{"compound": "AuBa2Cu", "space_group": "No. 38", "method": "r²SCAN", "density of states within about 0.2 eV of the Fermi level [states/eV per atom]": 0.718, "mean Fermi velocity [10⁵ m/s]": 4.315}
{"compound": "Si2TaZr2(100) surface", "space_group": "No. 127", "system": "t_film = 6.8 Å", "method": "r2SCAN+SOC", "density of states within about 0.2 eV of the Fermi level [states/eV per atom]": 0.936}
{"compound": "Ag2Au5(100) surface", "space_group": "No. 15", "system": "t_film = 12.8 Å", "method": "GGA-PBEsol", "density of states within about 0.2 eV of the Fermi level [states/eV per atom]": 0.270}
{"compound": "TiSe (titanium(II) selenide)", "space_group": "No. 62", "system": "(110) face, t_film = 6.0 Å", "method": "DFT-LDA", "density of states within about 0.2 eV of the Fermi level [states/eV per atom]": 0.839}